At the r²SCAN level, an O atom (bonded to 2 In, 1 Ga and 1 Zn at 1.93 to 2.27 Å) (the lower in coupling of 2 such) in amorphous InGaZnO₄ (quenched sample no. 6, free of defects) (remark: such values missed their lab check; a learned potential made the glass) shows a C_Q(¹⁷O) of -2.22 MHz and a ηQ of 0.19.